Computed values

| formula | space group | system | theory | remark | result |
|---|---|---|---|---|---|
| MgAs4 | P41212, tetragonal | sulfur substituting for arsenic (S_{As}), site 8b at 0.02 0.9 0.13 | r2SCAN with HSE06 band edges | - | ZPL position for hole capture by a center of charge 0 0.93 eV; Franck–Condon shift for hole capture at charge 0 0.47 eV; average phonon energy ⟨ħω⟩ for hole trapping at a defect of charge 0 16 meV; Huang–Rhys factor (lower bound) for hole capture in the 0 charge state 28.3; classical barrier for nonradiative hole capture in charge state 0 0.12 eV; peak emission energy Eem for hole capture at charge 0 (if radiative) 0.47 eV |
| antifluorite Rb2S | Fm-3m | (331) surface, ending in Rb over S | r2SCAN+rVV10 | - | outward relaxation of surface Rb atoms relative to the slab center 0.02 Å |
| diamond cubic Si | - | tin–zinc defect pair (Sn_{Si}–Zn_{Si}) | HSE06 | at or just beyond a band edge in HSE06 | E(0/+) - E_VBM 0.00 eV; E_CBM - E(0/+) 1.14 eV |
| VZn2BiO6 | P-1, triclinic | aluminum substituting for zinc (Al_{Zn}), site 2i at 0.28 0.91 0.59 | r2SCAN with HSE06 band edges | further charges may be stable | PL band width W(300 K) for hole capture by the 0 state 0.61 eV |